Simulation summary

4H-SiC (P63mc) with Tl on 1.56% of the Si sites (7.6×10²⁰ cm⁻³), periodic array of neutral dopants, site beside 4 C (hexagonal), at the undoped r2SCAN lattice, site symmetry 3m, no spin-orbit coupling
functional: HSE06 on r²SCAN geometries
remark: not checked against measurements; another form is close in energy, and other methods may prefer it; the valence band edge is ill-defined
computed mean energy of the lowest minority-spin impurity band in the gap above the valence band edge: 0.12 eV
computed minimum energy of the lowest spin-minority impurity band in the band gap, measured from the valence band maximum: -0.01 eV
computed EIB,top − E_VBM for the lowest minority-spin in-gap impurity band: 0.55 eV
filling fraction of the lowest-lying minority-spin impurity band within the gap: 76 %
share on Tl of the lowest minority-spin impurity band in the gap: 15 %
proportion of the lowest in-gap impurity band localised on the neighbours of Tl (minority spin): 32 %